Simulation summary

Calculations on La₃Pd₆Zn₂ in Im3̄m with DFT-r2SCAN yield a states at the Fermi level per eV per atom of its element (La 5d) of 0.81, a states at the Fermi level per eV per atom of its element (La 4f) of 0.066, a states at the Fermi level per eV per atom of its element (Pd 4d) of 0.12 and a states at the Fermi level per eV per atom of its element (Zn 3d) of 0.006.

Calculations on Cs2AgYF6 in Fm-3m with DFT-r2SCAN yield an electrons per atom (filled shells, F 2p) of 5.7 and a band centre from the valence band top (filled shells, F 2p) of -3.51 eV.

With DFT-r2SCAN, we obtain for Cu₉ScSn₂ in R3̄m a reflectance (450 nm) of 63 %, a reflectance (550 nm) of 64 %, a reflectance (633 nm) of 67 % and a reflectance (650 nm) of 68 %.

With DFT-r2SCAN, we obtain for In₂PtSc in Cmcm a nearest neighbours (Pt–In) of 2.72 Å and a nearest neighbours (Sc–Pt) of 2.92 Å.